First-principles data

When Cs2AgSbBr6 double perovskite (-1% (001) biaxial strain) is calculated with HSE06@PBE, the calculated smallest direct gap is 2.686 eV. We ran GGA-PBE on MgZnS2 (space group P-4m2, No. 115) and found that its calculated smallest direct gap is 2.628 eV. We ran MACE-MPA-0 (machine-learned potential) on Zn2SSe (space group P3m1, No. 156) and found that its volume is 22.0 Å³ per atom. We ran GGA-PBE on In3Sb2As (space group I-4m2) and found that its elastic constant C44 is 26.53 GPa, its Poisson's ratio (Hill average) is 0.281, its Vickers hardness (empirical estimate) is 3.098 GPa, its longitudinal speed of sound in a polycrystal is 3.539 km/s, its transverse speed of sound in a polycrystal is 1.954 km/s and its elastic Debye temperature is 199.8 K. We ran optB86b-vdW on MoSeTe (space group R3m, No. 160) (-2.4% (0001) biaxial strain) and found that its energy relative to the unstrained cell is 15.29 meV/atom and its mean in-plane stress, positive in tension is -4.625 GPa. When InAlO3 (space group Cm, No. 8) is calculated with GGA-PBEsol, the mean electron effective mass is 0.26 electron masses. We ran r²SCAN on Sr3Ti4V2O15 (space group P1) and found that its largest spin moment on one atom is 1.140 μB. We ran GGA-PBE on H4MgO2BrCl (space group Cm, No. 8) and found that its mean electron effective mass is 0.40 electron masses.